Simulation summary

When oxygen on a monolayer of Al on Ir on Al(111) is calculated with HSE06 (VASP, free layers: 2, k points: 12, layers: 4), the O adsorption energy at 1/4 ML coverage is -4.63 eV and the work function change at 1/4 ML is 0.10 eV.